When YPTe (Pnma) is calculated with r2SCAN, the energy of formation is -1.30 eV/atom. We ran r2SCAN on triclinic W2CuCaO8 (P-1, triclinic) and found that its energy of formation is -2.30 eV/atom. When CaLa2Pd3 (P4/mmm) is calculated with r2SCAN, the energy of formation is -0.75 eV/atom. We ran r2SCAN on monoclinic Ni3MgAs2 (C2/m, monoclinic) and found that its energy of formation is -0.38 eV/atom. We ran r2SCAN+rVV10 on monoclinic PuO4H2 (C2/m, monoclinic) and found that its energy of formation is -2.00 eV/atom. We ran r2SCAN on cubic HfNa8P4 (Fd-3m, cubic) and found that its energy of formation is -0.66 eV/atom. We ran r2SCAN on tetragonal Sn3ZnIr4La2 (P-4m2, tetragonal) and found that its energy of formation is -0.63 eV/atom. We ran r2SCAN+rVV10 on CaIn2Bi3 (C2/c) and found that its energy of formation is -0.27 eV/atom.